First-principles data

monoclinic Li2MgSiS2Se2 in C2, #5 was studied in DFT-LDA, where its computed smallest direct gap equals 2.988 eV. Within hybrid DFT (HSE06), tetragonal intermetallic TaNi2Al5 in I4/mmm, #139 (at 6 gigapascals) is found to have an elastic constant C33 of 281.8 GPa, an elastic constant C44 of 127.3 GPa, a Poisson's ratio (Hill average) of 0.248, a longitudinal speed of sound in a polycrystal of 6.839 km/s, a transverse speed of sound in a polycrystal of 3.962 km/s and an elastic Debye temperature of 552.8 K.